Calculated properties

crystal & space group & case & theory & remark & surface energy σ [J m⁻²] \\
\hline
Ru2PtNi & C2/m & (010) surface, 5.4 Å film & SevenNet-l3i5 (machine-learned potential) & - & 2.16 \\
In$_{3}$PAsSb(010) slab & Imm2 & slab thickness = 6.6 Å & PBE & - & 0.45 \\
CrMo3C2N2 & P-6m2 & (11-20) surface, 5.6 Å film & LDA & doubtful: it includes the strain energy of another functional's geometry & 3.29 \\
Ti$_{2}$Hf$_{2}$CN$_{3}$(11$\bar{2}$0) slab & R$\bar{3}$m & slab thickness = 7.8 Å & PBE & - & 2.81 \\